According to HISS, MgHgZn2Se4 (P-4m2, #115) has a C13 of 50.59 GPa, a C33 of 80.46 GPa, a C44 of 32.11 GPa, a Hill-averaged Poisson ratio of 0.328, an aggregate compressional wave velocity V_P of 4.046 km/s and a shear sound speed (polycrystalline) of 2.050 km/s.
At the DFT (PBEsol) level, Pb3Sn2S4Se (R3m) (+0.8% biaxial strain in the (0001) plane) shows an E(ε) − E(0) of 0.809 meV atom⁻¹ and an average of the two in-plane principal stresses (tension taken as positive) of 0.637 GPa.